First-principles data

| Crystal | Space group | System | Functional | Lowest zone-centre optic mode frequency (negative when imaginary) [cm^-1] |
|---|---|---|---|---|
| cubic BAs | F-43m | uniaxial strain ε = -1.5% along [001] | PBEsol+D3 | 706.5 |
| Cs$_2$PbSb$_2$ | Ibam | - | vdW-DF-C09 | 33.27 |